Calculated properties

## 1T-MoS2(10-10)
r²SCAN+rVV10 results
remark: perhaps lowered by a distortion
γ_surf: 0.30 J/m2